Calculated properties

DFT (PBEsol) gives calcium titanium fluoride (CaTiF5) in C2/c, #15 a magnetic moment of 0.1 μB per atom.